Simulation summary

In3GaP2Sb2 (space group Amm2) by MVS => orientationally averaged effective hole mass (harmonic average) 0.181 m_e
Tl₂MnFCl₃ (space group Immm, No. 71) by r2SCAN (remark: not the ground state) => orientationally averaged effective hole mass (harmonic average) 0.890 m_e, largest on-site spin moment 4.316 μ_B
MgPb₄SSe₄ (space group I4/m, No. 87) by SG4 => orientationally averaged effective hole mass (harmonic average) 0.180 m_e
KIrS₂ (space group R3̄m, No. 166) by PBEsol => orientationally averaged effective hole mass (harmonic average) 0.850 m_e, GH 43.62 GPa, VRH-averaged elastic modulus E 110.1 GPa, elastic constant C11 188.1 GPa, elastic constant C12 55.72 GPa
rutile SnO₂, ε_biax = -1.5% in the (100) plane by r²SCAN+rVV10 => orientationally averaged effective hole mass (harmonic average) 1.488 m_e, strain energy per atom 4.776 meV atom⁻¹, average in-plane stress (tensile positive) -4.249 GPa
C₈H₅ClN₄ (space group P1̄, No. 2), ε_biax = +1% in the (001) plane by rVV10 => orientationally averaged effective hole mass (harmonic average) 2.151 m_e, strain energy per atom 0.203 meV atom⁻¹, average in-plane stress (tensile positive) 0.300 GPa
C₄H₃N₃ (space group Pc, No. 7), +4.5% strain applied along the [001] axis by N12 (remark: doubtful) => orientationally averaged effective hole mass (harmonic average) 6.561 m_e
Au3Bi3Te5Se (space group Cm) by r2SCAN (remark: doubtful: the gap is so narrow that the bands may be inverted) => orientationally averaged effective hole mass (harmonic average) 0.267 m_e
Lu₂NbVO₈ (space group I4̄m2, No. 119) by AK13 => orientationally averaged effective hole mass (harmonic average) 6.554 m_e
SrCa3Po4 (space group Pm-3m), +1.5% biaxial strain in the (110) plane, other dimensions held by PBEsol => orientationally averaged effective hole mass (harmonic average) 0.226 m_e, median photon energy of the optical transitions 4.089 eV, strain energy per atom 3.636 meV atom⁻¹, average in-plane stress (tensile positive) 1.161 GPa
C₃H₃BrO₂ (space group Cmc2₁, No. 36), at a pressure of 4 GPa by r²SCAN+D3(BJ) (remark: doubtful) => orientationally averaged effective hole mass (harmonic average) 2.640 m_e
RbHgTlCl₆ (space group P312, No. 149) by PBEsol (remark: doubtful) => orientationally averaged effective hole mass (harmonic average) 3.990 m_e